{"formula": "amorphous SiO2 with 4.1 OH per nm²", "case": "C atom (in C5H15N2Si; bonded to 3 H and Si) of the adsorbed product of the step O-H* + SiMe2(NMe2)2 → O-SiMe(NMe2)2* + CH4, coverage 0.69 per nm²", "xc": "r2SCAN on r2SCAN+rVV10 geometries", "remark": "one small patch, and a learned potential made the glass; the surface is metastable, as it has a lower form; the product may have lower forms", "C Bader charge (ground state) [e]": -0.80, "Bader charge of C with the core hole (hole charge included) [e]": -1.40, "ΔN_Bader of the adsorbate (core-hole state minus ground state, overestimates charge transfer)": 0.07}
{"formula": "bare Ru(0001)", "case": "C atom (bonded to 3 H and Pt) of intact adsorbed Pt(MeCp)Me3, coverage 0.99 per nm²", "xc": "r2SCAN on r2SCAN+rVV10 geometries", "remark": "partly dissociated, with a bond stretched by over 18%; at best metastable, as a reacted form is lower; a charge-transfer final state, so the main line may lie higher", "Bader charge of C with the core hole (hole charge included) [e]": -1.05, "ΔN_Bader of the adsorbate (core-hole state minus ground state, overestimates charge transfer)": 0.88}
{"formula": "fully CH₃-functionalized Si(111), one CH₃ per top-layer atom", "case": "C atom (in CO2; bonded to 2 O, and to C of the surface) of reacted CO2 (turned into C2H3O2 (with CH3 from the slab, on Si)), surface coverage 0.87 nm⁻²", "xc": "r2SCAN on r2SCAN+rVV10 geometries", "remark": "other products may be lower", "C Bader charge (ground state) [e]": 1.63}
{"formula": "OH-terminated m-HfO₂(1̄11) (terminal OH: 2.3 nm⁻², bridging OH: 2.3 nm⁻²)", "case": "C atom (in C6H16HfN2; bonded to 3 H and N; C-N 1.45 Å) of the adsorbed product of the step O-H* + O-Hf(NEtMe)3* → (O)2Hf(NEtMe)2* + HNEtMe (earlier: Hf(NEtMe)4 binds at O-H and loses NEtMe as HNEtMe), surface coverage 0.76 nm⁻²", "xc": "r2SCAN on r2SCAN+rVV10 geometries", "remark": "the product may have lower forms", "C Bader charge (ground state) [e]": 0.40, "Bader charge of C with the core hole (hole charge included) [e]": -0.74, "ΔN_Bader of the adsorbate (core-hole state minus ground state, overestimates charge transfer)": 0.16}
{"formula": "Mo(110) slab with a p(2×1) array of O adatoms in threefold-coordinated hollows (½ monolayer)", "case": "C atom (bonded to 2 H, C and Al; C-C 1.53 Å, C-Al 2.03 Å) of intact adsorbed AlEt3, surface coverage 0.89 nm⁻²", "xc": "r2SCAN on r2SCAN+rVV10 geometries", "remark": "at best metastable, as a reacted form is lower", "C Bader charge (ground state) [e]": -0.69, "Bader charge of C with the core hole (hole charge included) [e]": -1.31, "ΔN_Bader of the adsorbate (core-hole state minus ground state, overestimates charge transfer)": 0.47}
{"formula": "hydroxylated (0001) surface of α-Al₂O₃ with a bridging OH density of 15.3 nm⁻²", "case": "C atom (in C5HF6O2, which has no bond to the surface; bonded to 3 F and C; one of 2 alike) of reacted hexafluoroacetylacetone (enol) (split into C5HF6O2 (with no bond to the surface) and H (on O)), surface coverage 0.73 nm⁻²", "xc": "r2SCAN on r2SCAN+rVV10 geometries", "remark": "other products may be lower", "C Bader charge (ground state) [e]": 1.83, "Bader charge of C with the core hole (hole charge included) [e]": 0.90, "ΔN_Bader of the adsorbate (core-hole state minus ground state, overestimates charge transfer)": 0.06, "highest minus lowest initial-state C 1s core-level shift (CLS) among like atoms [eV]": 0.16}